antipolar orthorhombic (Pbca) Hf0.5Zr0.5O2 with Ca on 6.25% of the cation sites and compensating vacancies on 3.12% of the O sites, clamped to the polar phase's (001) plane at +2% biaxial strain, in its own lowest orientation, one quasi-random Hf15Zr15Ca2O62 cell by r²SCAN+rVV10 => average AIM (Bader) charge of Ca 1.59 e, average AIM (Bader) charge of Hf 2.72 e, average AIM (Bader) charge of Zr 2.68 e, average AIM (Bader) charge of O -1.36 e
wurtzite-structure AlN containing 16.7 at.% magnesium and 16.7 at.% silicon relative to total cations, biaxially strained (0%) (0001) film, single Al32Mg8Si8N48 SQS, coherent polarization reversal through the layered hexagonal phase by LDA (remark: the same calculation in r2SCAN+rVV10 missed its lab check; real films switch at far lower fields) => intrinsic coercive field from max. dE/dP along the path, forward switching 37.3 MV/cm, intrinsic E_c from the steepest slope of the path (backward) 37.4 MV/cm
one Ca adatom on free-standing monolayer h-BN with a tetravacancy (one N and its three neighbours removed) whose 6 rim atoms each hold one H, adsorption site, 74-atom periodic sheet by HSE06+rVV10 on r²SCAN+rVV10 geometries => HOMO level, with the atom-side vacuum level as zero -3.69 eV, lowest unoccupied eigenvalue aligned to the electrostatic vacuum potential on the atom's side -1.73 eV
(-111) face of monoclinic-phase HfO2 hydroxylated to 2.3 terminal and 2.3 bridging OH nm⁻² with 2.3 coadsorbed H2O nm⁻², C atom (in C2H5Zn; bonded to 2 H, C and Zn) of the adsorbed product of the step O-H* + ZnEt2 → O-ZnEt* + C2H6, coverage 0.76 × 10¹⁴ cm⁻² by HSE06 ΔSCF on r²SCAN+rVV10 geometries (remark: its lab check passed, but had no case like this; the product may have lower forms) => C 1s core-level binding energy (CLBE, from the surface's pre-adsorption vacuum level, aligned to one measured peak) 288.54 eV
surface reaction SiH3N(CH3)2_ads → SiH2N(CH3)2_ads + H_ads on tetragonal MoSi2(110) terminated by both Mo and Si atoms by RPBE//rev-vdW-DF2 => activation energy from the adsorbed reactant 0.26 eV, transition-state energy relative to the gas-phase reactant -0.28 eV
gaseous H2CS, name: thioformaldehyde by binary-encounter-Bethe (BEB) theory on G0W0 levels//ωB97X-D3(BJ) (remark: not checked against measurements) => electron collisional ionisation rate coefficient in a Maxwellian plasma with kT_e = 2 eV 2.7e-16 m³/s, electron collisional ionisation rate coefficient in a Maxwellian plasma with kT_e = 3 eV 1.9e-15 m³/s, electron collisional ionisation rate coefficient in a Maxwellian plasma with kT_e = 5 eV 1.1e-14 m³/s, electron collisional ionisation rate coefficient in a Maxwellian plasma with kT_e = 10 eV 5.2e-14 m³/s
amorphous In-Ga mixed oxide with a molar In-to-Ga ratio of 2:1, In atom (with a share of the trapped electrons; neighbours O at 2.09, 2.14, 2.22 and 2.40 Å; nearest metal In at 2.76 Å; 2.55 Å from the defect) at interstitial H (charge -1; as a hydroxyl; nearest metals Ga at 2.5 Å, In at 2.5 Å, In at 2.9 Å, In at 2.9 Å and Ga at 2.9 Å) by HSE06 ΔSCF on r²SCAN geometries (remark: not checked against measurements; a learned potential made the glass; metals trap two of the electrons, and in HSE06 such forms are almost never as stable as charge +1; includes a lasting rearrangement of the glass; without the cell's charged background, about 0.2 eV higher per unit of positive charge) => In 3d core-level binding energy shift relative to the In average in the defect-free film -0.11 eV
α-cristobalite SiO2(101) with 4.9 single silanols per nm², band of the antisymmetric Mo-Cl stretch of Cl bonded to Mo (one mode per cell) at the reacting site after the step O-MoCl4* + N2H4 → O-MoCl3(NHNH2)* + HCl (earlier: MoCl5 binds at O-H and loses Cl as HCl), 1.6 nm² cell by rev-vdW-DF2 (remark: the product may have lower forms) => average length of the stretching bonds 2.266 Å
a free-standing (001) film of 6 cation layers cut from polar orthorhombic (Pca21) Hf0.5Zr0.5O2, polar axis c, Hf and Zr in alternate planes, with 2 × (O added as a peroxide) on each face per 26 Å² cell, faces named by its polarization as cut by r²SCAN+rVV10 (remark: not checked against measurements; the film left that phase as it relaxed, and what it became depends on the search) => E_vac at the face with positive polarisation charge referenced to E_vac at the face with negative polarisation charge 0.02 eV
pristine Co(0001), Cl atom (in Cl4W; bonded to W, and to 2 Co of the surface; Cl-W 2.43 Å, Cl-surface Co 2.49 to 2.55 Å) of reacted WCl6 (split into Cl4W (on Co) and 2 × Cl (on Co)), coverage 1.19 × 10¹⁴ cm⁻² by PBEsol ΔSCF on r²SCAN+rVV10 geometries (remark: not checked against measurements; other products may be lower) => Cl 2p3/2 BE shift (after adding the work function of the surface without adsorbates, reference: Cl attached to W in WCl6 vapor) -1.45 eV
non-crystalline In2O3, one H2 molecule, most stable site in a single supercell, center 2.63 Å from the nearest unperturbed host atom, shortest guest–host distance d(H–O) = 2.37 Å by PBE0-D3(BJ) on r²SCAN+rVV10 geometries (remark: not checked against measurements; a learned potential made the glass; for the intact gas, which may also react with the glass) => energy of solution from the gas phase (negative if energetically favourable) -0.10 eV
bare Mo(110), C atom (bonded to 3 H and C; one of 3 alike) of intact adsorbed (3-aminopropyl)triethoxysilane, coverage 0.65 per nm² by r²SCAN on r²SCAN+rVV10 geometries (remark: the hole is probably overscreened in this small cell) => Bader charge on C in the core-hole state, including the charge of the hole -1.11 e, Bader electrons gained by the adsorbate upon core-hole creation (overestimates the charge transfer) 0.47
Ru at the fcc Rh Σ9 (221)[1-10] symmetric tilt GB, A = 0.87 nm² per solute by RPBE (remark: the same calculation in r2SCAN missed its lab check) => segregation energy at the most stable site, relative to a substitutional site in bulk Rh (negative = favorable segregation) -0.05 eV
CuBr(110), reaction Cu* + Br* + PMe3(g) → Cu vacancy + CuBr(PMe3)(g) at a top Cu atom (originally bonded to 3 Br), 1.78 nm^2 surface supercell by HSE06-D3(BJ)//r²SCAN+rVV10 (remark: not checked against measurements; the whole slab distorted, so it may not be the real surface) => total reaction energy per atom removed 0.84 eV
ZrSiO4 (I41/amd), P on Si's site next to a vacancy of O, charge 0, spin 1/2, about Cs symmetry, nucleus: P with 3 O at 1.60 to 1.63 Å, part of the defect, 3.08 Å from the atom with the most spin by DD-PBE0 on HSE06 geometries => spin density integrated over the atom's Voronoi cell 0.101 electrons
H-passivated Si(111) (initially one H per top-layer Si) with HCl added at a coverage of 3.5 nm⁻², recoil ejection of Cl from the surface, primary knock-on atom Cl in the topmost position, 1 Cl–Si bond to the slab, directed along the normal toward vacuum, 1.15 nm² cell, 0 K by r²SCAN+rVV10 on r²SCAN geometries (remark: the same calculation in r2SCAN missed its lab check on differences between elements' cohesive energies) => neutral Cl removal energy at frozen geometry 4.49 eV